First-principles data

Q: What does ωB97X-D3(BJ) give for the gas-phase conversion of GeCl₃NH₂ to GeCl₂(NH₂)₂ via protonolysis by NH₃ with release of HCl?
A: The length of the newly formed Ge–N bond in the first product is 1.80 angstrom, the MBO(Ge–N) for the new bond in the first product is 1.17, the Hirshfeld partial charge on the Ge atom of the first product is 0.49 e, the length of the new hydrogen–chlorine bond in the second reaction product is 1.28 angstrom and the BO_Mayer(H–Cl) of the new bond in product 2 is 0.99.